Calculated properties

Calculations on cubic calcium titanate (space group Pm-3m, no. 221) (at 3 GPa) with GW (G0W0 from PBE) yield a calculated smallest valence-to-conduction band gap at the same k-point of 3.904 eV. In experiments on CaTiO3 (orthorhombic perovskite, Pnma) at ambient pressure, the smallest direct gap is 3.5 eV (Gamma-Gamma, approximate).